Calculated properties

We ran r2SCAN+D3(BJ) on Nb2CSe2 (space group No. 166) (biaxially strained by -2% in the (0001) plane) and found that its out-of-plane strain normal to (0001) is 1.535 %.